Simulation summary

[LDA] tetragonal MgAl2Ga [No. 119], keeping the MgIn2Ga lattice: density of states within about 0.2 eV of the Fermi level = 0.423 states/eV per atom, mean Fermi velocity = 11.89 10⁵ m/s
[r2SCAN+D3(BJ)] monoclinic C22H14N2 [No. 14], 4.5 GPa: lowest optical phonon at the zone centre (negative if imaginary) = 59.73 cm⁻¹